{"formula": "TiS (titanium(II) sulfide)", "sg": "P6₃/mmc, No. 194", "case": "(112̄0) surface plane, 14.4 Å film", "xc": "r²SCAN", "mean nearest-neighbour distance [Å]": 2.425, "z_max − z_min of the slab's atomic positions [Å]": 13.41, "min. internuclear distance [Å]": 2.296}
{"formula": "(100)-oriented Pb₂HgS₃ surface", "sg": "C2/m, No. 12", "case": "18.0 Å film", "xc": "HSE06", "mean nearest-neighbour distance [Å]": 2.600, "z_max − z_min of the slab's atomic positions [Å]": 16.05, "min. internuclear distance [Å]": 2.438}
{"formula": "Sc5Ru4Pt", "sg": "P4/mmm", "case": "(101) surface, 12.5 Å film", "xc": "r²SCAN", "mean nearest-neighbour distance [Å]": 2.679, "z_max − z_min of the slab's atomic positions [Å]": 11.81, "min. internuclear distance [Å]": 2.608}
{"formula": "(101)-oriented Sm₂SbO₂ surface", "sg": "I4/mmm, No. 139", "case": "3.7 Å film", "xc": "GGA-PBEsol", "mean nearest-neighbour distance [Å]": 2.383, "z_max − z_min of the slab's atomic positions [Å]": 2.041, "min. internuclear distance [Å]": 2.183}
{"formula": "ThS₂ (thorium(IV) sulfide)", "sg": "Fm3̄m, No. 225", "case": "(110) surface plane, 11.7 Å film", "xc": "HSE06", "mean nearest-neighbour distance [Å]": 2.792, "z_max − z_min of the slab's atomic positions [Å]": 9.517, "min. internuclear distance [Å]": 2.705}
{"formula": "Y3ScAg2", "sg": "P4/mmm", "case": "(101) surface, 6.8 Å film", "xc": "r²SCAN", "mean nearest-neighbour distance [Å]": 3.056, "z_max − z_min of the slab's atomic positions [Å]": 5.505, "min. internuclear distance [Å]": 2.993}
{"formula": "(100)-oriented Y₂ScIn₂ surface", "sg": "P4/mbm, No. 127", "case": "15.6 Å film", "xc": "r²SCAN", "mean nearest-neighbour distance [Å]": 3.030, "z_max − z_min of the slab's atomic positions [Å]": 14.19, "min. internuclear distance [Å]": 2.878}
{"formula": "Pt₂Pd₃Zn₂", "case": "(100)-oriented film, about 13 Å thick (on the ordered crystal's own axes), with Cu for the outermost Pd", "xc": "GGA-PBEsol", "mean nearest-neighbour distance [Å]": 2.589, "thickness between the outermost atoms [Å]": 11.77, "shortest interatomic distance between a substituted site and the remainder of the film [Å]": 2.523}
{"formula": "(110)-oriented AgInBi surface", "sg": "F4̄3m, No. 216", "case": "9.6 Å film", "xc": "r²SCAN", "mean nearest-neighbour distance [Å]": 2.914, "z_max − z_min of the slab's atomic positions [Å]": 7.274, "min. internuclear distance [Å]": 2.826}
{"formula": "(110)-oriented FePd₂Zn surface", "sg": "P4/mmm, No. 123", "case": "5.9 Å film", "xc": "GGA-PBEsol", "mean nearest-neighbour distance [Å]": 2.580, "z_max − z_min of the slab's atomic positions [Å]": 4.260, "min. internuclear distance [Å]": 2.539}
{"formula": "IrRhZn₄Si₂", "case": "(112̄0)-oriented film, about 8 Å thick, with Pt for the outermost Ir", "xc": "GGA-PBEsol", "mean nearest-neighbour distance [Å]": 2.421, "thickness between the outermost atoms [Å]": 6.201, "shortest interatomic distance between a substituted site and the remainder of the film [Å]": 2.289}
{"formula": "(100)-oriented Ru₃Rh surface", "sg": "Imm2, No. 44", "case": "5.4 Å film", "xc": "r²SCAN", "mean nearest-neighbour distance [Å]": 2.520, "z_max − z_min of the slab's atomic positions [Å]": 4.057, "min. internuclear distance [Å]": 2.480}
{"formula": "Fe2Co3Pt4", "sg": "C2/m", "case": "(001) surface, 22.5 Å film", "xc": "GGA-PBEsol", "mean nearest-neighbour distance [Å]": 2.533, "z_max − z_min of the slab's atomic positions [Å]": 21.21, "min. internuclear distance [Å]": 2.451}
{"formula": "Ta4CN3", "sg": "P-6m2", "case": "(11-20) surface, 5.9 Å film", "xc": "r²SCAN", "mean nearest-neighbour distance [Å]": 2.096, "z_max − z_min of the slab's atomic positions [Å]": 4.259, "min. internuclear distance [Å]": 2.026}
{"formula": "(001)-oriented MgY₂ surface", "sg": "Cmcm, No. 63", "case": "5.4 Å film", "xc": "r²SCAN", "mean nearest-neighbour distance [Å]": 3.242, "z_max − z_min of the slab's atomic positions [Å]": 3.672, "min. internuclear distance [Å]": 3.184}
{"formula": "(010)-oriented CoPt₆Ni₅ surface", "sg": "Cmmm, No. 65", "case": "17.1 Å film", "xc": "GGA-PBEsol", "mean nearest-neighbour distance [Å]": 2.575, "z_max − z_min of the slab's atomic positions [Å]": 15.11, "min. internuclear distance [Å]": 2.526}